Simulation summary

Q: What does r2SCAN give for Sr-Sn co-doped wurtzite GaN with 8.33% Sr and 8.33% Sn on the cation sites (unstressed, one Ga40Sr4Sn4N48 SQS, uniform polarity inversion across the flat-layer hexagonal state) (remark: not checked against measurements)?
A: The polarization reversal barrier is 429.1 meV per formula unit, the relative energy of the reversed state (initial state = 0, dopants not redistributed) is 11.6 meV per formula unit and the spontaneous polarization Ps (half the switched charge along c) is 124.5 μC/cm².

Task: estimate the HSE06-D3//r²SCAN+rVV10 result for RuCp2 adsorbed on Si(100)-(2×1), with one Cl on each dimer atom (molecularly adsorbed at 0.85 per nm²) (remark: not checked against measurements).
Answer: E_ads (negative for stable adsorption) -0.55 eV

Task: estimate the r²SCAN+rVV10 result for the removal of one surface atom as AlF3(g) on initially bare α-Al2O3(0001), after adsorbing 5.1 HF per nm² (1.37 nm² cell) (remark: not checked against measurements; a rebuilt layer, which a real surface needn't reach; an upper bound).
Answer: minimum removal energy over the sites sampled, any ligands coming from the surface 5.75 eV

Q: What does r²SCAN+rVV10 give for Cu5 cluster on Cu(111) (lowest total energy among the structures sampled, no cluster-surface reaction) (remark: this method missed its lab check)?
A: The energy released per atom when isolated adatoms aggregate into the cluster (positive if exothermic) is 0.37 eV, the detachment energy of one atom to an isolated adatom is 0.63 eV, the formation energy per atom with respect to bulk metal is 0.57 eV, the cohesive energy per atom of the adsorbed cluster, including its bonding to the surface, vs. free atoms (positive = bound) is 3.56 eV and the binding energy relative to separate adsorbed clusters of 3 and 2 atoms (positive if bound) is 0.96 eV.

Q: What does PBE0-D3(BJ) on r²SCAN+rVV10 geometries give for one Kr atom in amorphous SiO2 of low density (at one cell's bottleneck, in a ring of 9 Si and 9 O atoms, centred 2.76 Å from the nearest atom of the undisturbed glass, closest contact Kr to O 2.98 Å) (remark: not checked against measurements; the glass is a bond-switching model)?
A: The permeation barrier (highest point on the lowest-barrier path through the glass, relative to the free gas) is 0.09 eV and the diffusion barrier (highest point on the lowest-barrier path through the glass, relative to the lowest-energy site) is 0.38 eV.

Task: estimate the HSE06 result for the Zr_Hf–H_i pair in baddeleyite-type hafnium oxide (M_tot = 1 μ_B at q = 0, M_tot = 0 μ_B at q = -1, metastable state at q = 0) (remark: one charge is never the lowest (negative U); such values missed their lab check).
Answer: reorganization energy in charge state 0, from the optimized geometry of charge state -1 1.61 eV, Huang–Rhys factor on the q = 0 potential energy surface, starting from the q = -1 structure 44, ħω_eff, charge state q = 0, along the 0/-1 configuration coordinate 33 meV, reorganization energy in charge state -1, from the optimized geometry of charge state 0 2.05 eV, Huang–Rhys factor on the q = -1 potential energy surface, starting from the q = 0 structure 43 and ħω_eff, charge state q = -1, along the 0/-1 configuration coordinate 45 meV

Q: What does a mean-field microkinetic model on r²SCAN+rVV10//rev-vdW-DF2 (worse than guessing on published processes) give for thermal ALD of Rh on Rh(111) using Rh(Me-amd)(CO)2 and Al(CH3)3 (doses: 10 Pa for 2 s then 100 Pa for 10 s, with 5 s purges, Me-amd: N,N'-dimethylacetamidinate) (remark: this model missed its lab check; the model has no sink for the precursor's carbon, so any that stays limits growth; the slab's lower magnetic state isn't used; unlimited, CVD-like growth from an endless supply of gas, off the film's composition, with solid C favoured; the co-reactant alone keeps depositing its own metal)?
A: The net Rh growth per cycle at 300 °C is 0.44 atoms/nm².

Task: estimate the PBEsol result for the Σ11 (77-1)/(-5-57)[1-10] asymmetric tilt grain boundary in fcc Al (remark: the same calculation in r2SCAN missed its lab check).
Answer: interfacial energy of the grain boundary 0.462 J/m²